Calculated properties

| crystal | space group | system | theory | conduction band minimum below the vacuum level [eV] |
|---|---|---|---|---|
| (100)-oriented monoclinic CuF$_2$ surface | - | terminated by F over Cu, from the bulk band edges | r2SCAN meta-GGA | 5.83 |
| (110)-oriented tetragonal K$_2$HgO$_2$ surface | #139 | terminated by K$_2$HgO$_2$ over K$_2$HgO$_2$, from the bulk band edges | HSE06 hybrid DFT | 1.59 |
| (20-21)-oriented hexagonal HgO surface | - | terminated by O over half a layer of Hg and Hg, from the bulk band edges | r2SCAN+rVV10 | 4.82 |
| (0001)-oriented trigonal Pd$_3$P$_2$S$_8$ surface | #164 | terminated by S over P, from the bulk band edges | HSE06 hybrid DFT | 4.57 |